beta-Ga2O3 (C2/m) by PBEsol => energy relative to the R-3c structure -8.70 meV/atom